Calculations on the (116) surface of Hf3Al7Si2 (I-4m2) with r2SCAN meta-GGA yield a γ_surf of 1.54 J/m². With rev-vdW-DF2, we obtain for rhombohedral NO4SF (R3m, rhombohedral) a mass per unit volume of 2.02 g/cm³ and an energy above the lowest-energy combination of other phases of 53 meV atom⁻¹. With r2SCAN meta-GGA, we obtain for NbRuSn (F-43m) a compression modulus of 168 GPa. With HSE06 hybrid DFT, we obtain for rhombohedral ZnLaON (R3m, rhombohedral) a formation enthalpy of -1.53 eV per atom. With r2SCAN meta-GGA, we obtain for trigonal GaSiCN (P3m1, trigonal) (temperature: 300) a lattice thermal conductivity κ_L in the c direction at 300 K from the phonon BTE with the r2SCAN functional of 174.66 W/(m·K). Calculations on orthorhombic ZnCaO2 (Cmc21, orthorhombic) with r2SCAN meta-GGA yield a calculated band gap E_g of 2.89 eV. With r2SCAN meta-GGA, we obtain for the (01-18) surface plane of rhombohedral Sc2ThLaSb4 (R-3m, rhombohedral) an electron work function of 3.70 eV. With strained cells' levels (r2SCAN, without spin-orbit coupling), we obtain for cubic TiCu3NaSe4 (P-43m, cubic) (temperature: 300, bands: hse06, carriers: electrons, doping: 19) a deformation potential constant E_1 for electrons of 2.1 eV. Calculations on the (131) surface plane of orthorhombic NiCaO3 (Cmcm, orthorhombic) (ISPIN = 1) with r2SCAN meta-GGA yield a γ_surf of 1.35 J/m². With r2SCAN meta-GGA, we obtain for tetragonal Al6Co5Fe5Si4 (P4/m, tetragonal) a G of 152 GPa and an E of 369 GPa. Calculations on the (110) surface plane of orthorhombic Re2SeS3 (Imm2, orthorhombic) with r2SCAN+rVV10 yield a γ_surf of 0.92 J/m². With phonons at Γ and the response to a field (r2SCAN), we obtain for orthorhombic GaAgTeS (Pna21, orthorhombic) (temperature: 900, bands: hse06, carriers: electrons, doping: 19) a total (electronic + ionic) dielectric constant passed to AMSET of 10.6 and a ħω_po of 24 meV. With r2SCAN meta-GGA, we obtain for Ta3WO (P4/mmm) a calculated band gap E_g of 0.00 eV. With r2SCAN meta-GGA, we obtain for the (110) surface plane of L10 ZnPd a γ_surf of 1.50 J/m². With r2SCAN+U, we obtain for monoclinic CuBa2TeO6 (C2/m, monoclinic) a magnetic moment per atom of 0.00 μB per atom. Calculations on w-indium nitride with Meep, on r2SCAN with the gap of HSE06 yield a WGP extinction ratio at 193 nm of 34.3 dB and a transmission of the wire grid at 193 nm of 28 %.